{"compound": "InSbO3", "space_group": "R3m", "method": "MACE-MPA-0 (machine-learned potential)", "elastic stiffness c44 [GPa]": 8.71, "ν (Hill average)": 0.389, "polycrystalline longitudinal sound velocity [km s⁻¹]": 3.834, "speed of sound (shear waves, polycrystal) [km s⁻¹]": 1.635, "Debye characteristic temperature from elastic data [K]": 215.9}